Computed values

Compound  Space group  System  Method  Remark  Result
TiTaN2  I41/amd  H trapped at a vacancy of Ta, H next to 1 N, one Ti atom moved from its own site to a site of Ta  PBEsol on rescaled r2SCAN geometries  not checked against measurements; the real crystal is probably full of vacancies, unlike this ideal one; the lone vacancy reconstructs, with one Ti atom moved from its own site to a site of Ta  binding energy of interstitial H to the vacancy (positive if they attract, without zero-point energy) 1.68 eV; binding energy of interstitial H to the vacancy (positive if they attract, with zero-point energy from r2SCAN) 1.66 eV
NiSi₂  Fm-3m, no. 225  H trapped at a vacancy of Si, H next to 1 Ni and 1 Si  r²SCAN  not checked against measurements  binding energy of interstitial H to the vacancy (positive if they attract, without zero-point energy) 1.23 eV; binding energy of interstitial H to the vacancy (positive if they attract, with zero-point energy) 1.18 eV